{"formula": "Mg₄CdSe₅", "sg": "P3m1, No. 156", "case": "(112̄0)-oriented surface", "xc": "r2SCAN+rVV10", "valence band maximum below the vacuum level [eV]": 6.21}
{"formula": "In₂SnSe", "sg": "I4̄2d, No. 122", "xc": "r2SCAN+rVV10", "volume [Å^3/atom]": 32.6}
{"formula": "K₂TiTeO₆", "sg": "R3, No. 146", "xc": "HSE06", "net spin moment [μB/atom]": 0.00}
{"formula": "Zr₂TaC₂", "sg": "Pmmm, No. 47", "xc": "r2SCAN", "shear elastic modulus [GPa]": 130, "Young modulus [GPa]": 325}